1. pyrochlore lanthanum stannate, +2.25% shear deformation between [001] and [110]: PBE0 theoretical minimum direct energy gap 5.192 eV [lab value: unstrained La2Sn2O7 (pyrochlore, Fd-3m): band gap = 4.3 eV]
2. ruthenium tetroxide in C2/c, under uniaxial strain of +0.75% in the [100] direction: rev-vdW-DF2 average volume per atom 15.4 Å^3/atom
3. intermetallic SrLi6Zn4 in P-6m2: GGA-PBEsol average volume per atom 18.9 Å^3/atom
4. Al5Cu2NiCoRu in Amm2, under uniaxial strain of -2.4% in the [001] direction: r²SCAN density of states N(E) averaged over approximately E_F ± 0.2 eV 0.243 states/eV per atom, DOS spin polarization near E_F 11.74 %, highest spin moment of any atom 0.707 μ_B
5. Cd6SSe2Te3 in C2/m: PET-MAD-S 1.6 (machine-learned potential) (remark: without LO-TO splitting) ω_max(Γ) 183 cm-1
6. intermetallic VAu3 in P63/mmc: PBEsol+DMFT largest screened d-shell local moment in the paramagnetic phase 3.934 μ_B, maximum short-time (τ = 0) d-shell moment 4.071 μ_B
7. VSnO2 in R-3m: r2SCAN+SOC total magnetic moment per atom 0.47 μ_B/atom
8. VAg2PO6 in C2/m, +1% biaxial strain parallel to (100): GGA-PBEsol theoretical energy band gap 1.36 eV